First-principles data

Q: What does r2SCAN meta-GGA give for an O atom (bonded to 2 In, 1 Ga and 1 Zn; 3.16 Å from the defect) at an O vacancy holding two H (charge 0; as two H on metals; the missing O was bonded to 2 In and 2 Zn; nearest metals In at 2.0 Å, Zn at 2.2 Å, In at 2.3 Å, Zn at 2.5 Å and Zn at 3.5 Å) in low-density a-InGaZnO4 model with ρ = 5.53 g·cm⁻³ (remark: not checked against measurements; a learned potential made the glass; with the core hole its sign may differ)?
A: The initial-state contribution to the O 1s binding energy shift from the average over O atoms in the defect-free film is 0.74 eV and the initial-state ΔBE(O 1s) vs. the same atom without the defect is -0.12 eV.